Computed values

| Crystal | Symmetry | Case | Functional | Result | expt. |
|---|---|---|---|---|---|
| Ti2MnNiO6 | R3 | - | r2SCAN+U | calculated density 4.83 g/cm3; formation energy ΔE<sub>cp</sub> relative to the most competing phases 4 meV/atom | - |
| Sn5Te4 | P-31m | - | r2SCAN+rVV10 | calculated density 6.61 g/cm3; formation energy ΔE<sub>cp</sub> relative to the most competing phases 41 meV/atom; E<sub>coh</sub> 3.25 eV per atom; density of states at the Fermi energy 0.44 per eV per atom | - |
| ZnNbF<sub>6</sub> | I4/m | - | DFT (r2SCAN) | calculated density 4.10 g/cm3; formation energy ΔE<sub>cp</sub> relative to the most competing phases 34 meV/atom; E<sub>coh</sub> 4.63 eV per atom | - |
| KAg<sub>2</sub>F<sub>6</sub> | P4/m | - | DFT (r2SCAN) | calculated density 4.07 g/cm3; E<sub>coh</sub> 3.02 eV per atom; density of states at the Fermi energy 0.174 per eV per atom | - |
| YFe<sub>5</sub>O<sub>8</sub> | F-43m | - | DFT (r2SCAN) | calculated density 5.17 g/cm3; formation energy ΔE<sub>cp</sub> relative to the most competing phases 119 meV/atom; E<sub>coh</sub> 5.50 eV per atom; density of states at the Fermi energy 0.51 per eV per atom | - |
| Cr<sub>4</sub>HfTe<sub>5</sub> | P-6m2 | - | DFT (r2SCAN) | calculated density 7.15 g/cm3; formation energy ΔE<sub>cp</sub> relative to the most competing phases 107 meV/atom; E<sub>coh</sub> 3.60 eV per atom; density of states at the Fermi energy 0.29 per eV per atom | - |
| MnFe<sub>2</sub>IrO<sub>6</sub> | Ibca | - | r2SCAN+U | calculated density 7.06 g/cm3; formation energy ΔE<sub>cp</sub> relative to the most competing phases 68 meV/atom | - |
| CsKCoH<sub>3</sub> | C2/m | - | DFT (r2SCAN) | calculated density 2.29 g/cm3; formation energy ΔE<sub>cp</sub> relative to the most competing phases 153 meV/atom; E<sub>coh</sub> 2.31 eV per atom | - |
| CoNi<sub>3</sub>Si<sub>2</sub> | P2<sub>1</sub>/m | - | DFT (r2SCAN) | calculated density 7.64 g/cm3; formation energy ΔE<sub>cp</sub> relative to the most competing phases 1 meV/atom; E<sub>coh</sub> 5.15 eV per atom; density of states at the Fermi energy 0.35 per eV per atom | - |
| SmScFe<sub>2</sub>Si<sub>2</sub> | P4/nmm | spin-paired calculation | DFT (r2SCAN) | calculated density 5.91 g/cm3; density of states at the Fermi energy 0.756 per eV per atom | - |
| Sc<sub>2</sub>SiBr<sub>2</sub> | P-3m1 | - | DFT (r2SCAN) | calculated density 3.63 g/cm3; E<sub>coh</sub> 4.51 eV per atom; density of states at the Fermi energy 0.146 per eV per atom | - |
| SrAgNbO<sub>4</sub> | P1 | - | DFT (r2SCAN) | calculated density 5.75 g/cm3; formation energy ΔE<sub>cp</sub> relative to the most competing phases 18 meV/atom; E<sub>coh</sub> 5.74 eV per atom | - |
| ZrSe<sub>2</sub>S | Pnma | - | r2SCAN+rVV10 | calculated density 5.13 g/cm3; formation energy ΔE<sub>cp</sub> relative to the most competing phases -14 meV/atom; E<sub>coh</sub> 4.95 eV per atom | - |
| Ca<sub>3</sub>(O<sub>3</sub>)(SeO<sub>3</sub>)<sub>3</sub> | P1 | - | DFT (r2SCAN) | calculated density 3.28 g/cm3; formation energy ΔE<sub>cp</sub> relative to the most competing phases 256 meV/atom; E<sub>coh</sub> 4.22 eV per atom | Ca3(O3)(SeO3)3 (tetragonal, I41/a): density = 3.93 g/cm³ |
| AgTiVO<sub>5</sub> | Cc | - | r2SCAN+rVV10 | calculated density 4.66 g/cm3; formation energy ΔE<sub>cp</sub> relative to the most competing phases 26 meV/atom; E<sub>coh</sub> 5.83 eV per atom | - |
| Ag3NiNbO5 | P-1 | - | r2SCAN+U | calculated density 6.81 g/cm3; formation energy ΔE<sub>cp</sub> relative to the most competing phases 43 meV/atom | - |
| CsMnIrH6 | P312 | - | DFT (r2SCAN) | calculated density 4.97 g/cm3; formation energy ΔE<sub>cp</sub> relative to the most competing phases -36 meV/atom; E<sub>coh</sub> 3.10 eV per atom | - |
| ZrTa<sub>2</sub>O<sub>7</sub> | Pnma | - | r2SCAN+rVV10 | calculated density 7.66 g/cm3; formation energy ΔE<sub>cp</sub> relative to the most competing phases 29 meV/atom; E<sub>coh</sub> 7.56 eV per atom | - |
| FePd<sub>2</sub>Cu | P4/mmm | - | DFT (r2SCAN) | calculated density 10.20 g/cm3; formation energy ΔE<sub>cp</sub> relative to the most competing phases 21 meV/atom; E<sub>coh</sub> 4.33 eV per atom; density of states at the Fermi energy 0.46 per eV per atom | - |
| Y<sub>5</sub>C<sub>3</sub>P | R3 | - | DFT (r2SCAN) | calculated density 4.97 g/cm3; formation energy ΔE<sub>cp</sub> relative to the most competing phases 153 meV/atom; E<sub>coh</sub> 5.81 eV per atom | - |
| YMgFe<sub>2</sub> | Pmma | - | DFT (r2SCAN) | calculated density 4.89 g/cm3; formation energy ΔE<sub>cp</sub> relative to the most competing phases 59 meV/atom; E<sub>coh</sub> 3.79 eV per atom; density of states at the Fermi energy 0.72 per eV per atom | - |
| Sc<sub>6</sub>Co<sub>8</sub>Ir<sub>8</sub>Si<sub>7</sub> | Fm-3m | - | DFT (r2SCAN) | calculated density 10.23 g/cm3; formation energy ΔE<sub>cp</sub> relative to the most competing phases 114 meV/atom; E<sub>coh</sub> 5.97 eV per atom; density of states at the Fermi energy 0.51 per eV per atom | - |
| Mn3SiSe5 | P21 | - | r2SCAN+rVV10 | calculated density 4.82 g/cm3; formation energy ΔE<sub>cp</sub> relative to the most competing phases 33 meV/atom; E<sub>coh</sub> 3.95 eV per atom | - |
| Fe2IrBe | P42/mmc | - | DFT (r2SCAN) | calculated density 11.12 g/cm3; formation energy ΔE<sub>cp</sub> relative to the most competing phases 99 meV/atom; E<sub>coh</sub> 5.28 eV per atom; density of states at the Fermi energy 0.38 per eV per atom | - |
| Sn<sub>3</sub>O<sub>2</sub> | P4/nmm | - | r2SCAN+rVV10 | calculated density 6.64 g/cm3; formation energy ΔE<sub>cp</sub> relative to the most competing phases 136 meV/atom; E<sub>coh</sub> 4.25 eV per atom; density of states at the Fermi energy 0.25 per eV per atom | - |
| Ba<sub>6</sub>In<sub>4</sub>NOF<sub>25</sub> | Pm | - | DFT (r2SCAN) | calculated density 5.47 g/cm3; formation energy ΔE<sub>cp</sub> relative to the most competing phases 51 meV/atom; E<sub>coh</sub> 4.69 eV per atom | - |
| HfNb4C5 | I4/m | - | DFT (r2SCAN) | calculated density 8.84 g/cm3; formation energy ΔE<sub>cp</sub> relative to the most competing phases 6 meV/atom; E<sub>coh</sub> 7.75 eV per atom; density of states at the Fermi energy 0.32 per eV per atom | - |
| TaNi<sub>3</sub>CuZn<sub>2</sub>Ga | P4/nmm | - | DFT (r2SCAN) | calculated density 10.27 g/cm3; E<sub>coh</sub> 4.22 eV per atom; density of states at the Fermi energy 0.392 per eV per atom | - |
| Ag2ZnRuO4 | Pmma | - | DFT (r2SCAN) | calculated density 7.26 g/cm3; formation energy ΔE<sub>cp</sub> relative to the most competing phases 9 meV/atom; E<sub>coh</sub> 4.02 eV per atom | - |
| NiZrN<sub>2</sub> | Cmcm | - | DFT (r2SCAN) | calculated density 6.29 g/cm3; E<sub>coh</sub> 5.98 eV per atom | - |
| Nd<sub>2</sub>Cu<sub>4</sub>PdO<sub>8</sub> | P4/mmm | - | DFT (r2SCAN) | calculated density 6.23 g/cm3; formation energy ΔE<sub>cp</sub> relative to the most competing phases 263 meV/atom | - |
| Ca<sub>2</sub>ZrS<sub>4</sub> | Pbam | - | r2SCAN+rVV10 | calculated density 3.15 g/cm3; formation energy ΔE<sub>cp</sub> relative to the most competing phases 17 meV/atom; E<sub>coh</sub> 5.42 eV per atom | - |